compound, case, theory, remark, result
unsupported 6-cation-layer (100) slab cleaved from ferroelectric o-Hf0.5Zr0.5O2 (Pca21), "polar axis c, Hf and Zr in alternate planes, 1×2 cell, bare, doped with 2 Gd for Hf and 1 O vacancy per 51 Å² cell, dopants in the second cation layer at the face with the lower vacuum level before doping", LDA on r2SCAN+rVV10 geometries, not checked against measurements; the doped film is only metastable, solution energy relative to bixbyite Gd2O3 and monoclinic HfO2 0.350 eV per Gd; Δ(ΔE_vac) on doping (higher minus lower vacuum-level face of the undoped film) 0.36 eV
unsupported 6-cation-layer (100) slab cleaved from ferroelectric o-ZrO2 (Pca21), "polar axis c, 1×2 cell, bare, doped with 2 Gd for Zr and 1 O vacancy per 51 Å² cell, dopants in the middle layers", r2SCAN on r2SCAN+rVV10 geometries, not checked against measurements; the doped film is only metastable, solution energy relative to bixbyite Gd2O3 and monoclinic ZrO2 0.682 eV per Gd; absolute change on doping in the vacuum-level difference between the two faces 0.33 eV
unsupported 6-cation-layer (100) slab cleaved from ferroelectric o-HfO2 (Pca21), "polar c direction, nothing adsorbed, each 51 Å² 1×2 cell with 1 O vacancy and 2 Gd in place of Hf, Gd in the second cation plane from the top", one-shot HSE06 on r2SCAN+rVV10 orbitals and geometries, not checked against measurements, solution energy relative to bixbyite Gd2O3 and monoclinic HfO2 0.551 eV per Gd